crystal  symmetry  system  functional  lowest optical phonon at the zone centre (negative if imaginary) [cm⁻¹]
tetragonal Cd6InSb  No. 139  -  r2SCAN meta-GGA  20.02
rhombohedral CoPdSn6  No. 148  -  r2SCAN meta-GGA  23.18
tetragonal In5SiS4  No. 87  -  PET-OMAD-S (machine-learned potential)  60.87
TaW2Cu  Fm-3m  -  PET-MAD-S 1.6 (machine-learned potential)  92.23
rhombohedral BaCa2Zn2MgCd  No. 160  -  DFT (PBEsol)  49.58
Fe2Co2Al  R-3m  -  DFT-LDA  221.2
hexagonal Pd5AuSn3  No. 193  -  DFT (PBEsol)  -33.60
monoclinic C12H12S4  No. 14  P = 4 GPa  rVV10  28.75